Computed values

When N on O's site next to Zn on Sn's site in rutile SnO2 (space group P42/mnm) (charge -2, spin 1/2, about C2v symmetry, nucleus: Sn with 5 O at 2.07 to 2.10 Å and 1 N at 2.08 Å, 2.08 Å from the atom with the most spin, mean of 2 alike) is calculated with PBEsol on HSE06 geometries (remark: the isotropic part lacks core polarization), the isotropic component of the tin-119 hyperfine tensor is 539 MHz and the A_dip(¹¹⁹Sn) (A∥ = A_iso + 2A_dip) is 8.11 MHz.